Simulation summary

ωB97X-D3(BJ) run on gaseous ZnEt(tBu)⁺, doublet, cation of: (tert-butyl)(ethyl)zinc finished: zero-point vibrational energy = 5.017 eV